Pb2ZrTiO6 (space group R3m), Cd on Pb's site, on the 3a site with 9 O neighbours at a mean 2.77 Å | HSE06 (remark: this charge state isn't settled) | d_min(Cd–O), q = +4: 2.26 Å | distance of the Cd atom from the lattice site, charge +4: 0.47 Å | d_min(Cd–O), q = +3: 2.27 Å | distance of the Cd atom from the lattice site, charge +3: 0.55 Å | d_min(Cd–O), q = +2: 2.25 Å | distance of the Cd atom from the lattice site, charge +2: 0.42 Å
a-GaZnO (Ga:Zn = 5:1), O atom (bonded to 2 Ga and 2 Zn; 3.97 Å from the defect) at an O vacancy holding two H (charge +2; as one H on metal and a hydroxyl; the missing O was bonded to 3 Ga; nearest metals Ga at 1.9 Å, Ga at 2.0 Å, Ga at 2.1 Å, Zn at 3.0 Å and Ga at 3.1 Å) | r²SCAN (remark: such values missed their lab check; a learned potential made the glass) | ¹⁷O C_Q: 1.92 MHz | η (EFG): 0.54
hydroxylated (001) face of anatase-phase TiO₂ bearing 4.7 terminal OH groups per square nanometer, Si atom (bonded to 3 H and N; one of 2 alike) of intact adsorbed trisilylamine, coverage 0.78 × 10¹⁴ cm⁻² | HSE06 ΔSCF on r2SCAN+rVV10 geometries (remark: not checked against measurements; the real surface's full reconstruction is left out) | Si 2p3/2 CLS (reference: Si bonded to 3 H and N in SiH₃(NSi₂H₆) gas): -0.60 eV
zinc-blende GaP (space group F-43m), Cu on Ga's site, charge -1, spin 1/2, about C1 symmetry, nucleus: Cu with 4 P at 2.29 to 2.30 Å, part of the defect and with the most spin | HSE06 | spin-up minus spin-down electron count in the atom's Voronoi cell: 0.308 electrons | integrated s spin density inside the atomic PAW sphere: -0.001 electrons | p contribution to the site's PAW-sphere spin magnetisation: 0.017 electrons | d contribution to the site's PAW-sphere spin magnetisation: 0.256 electrons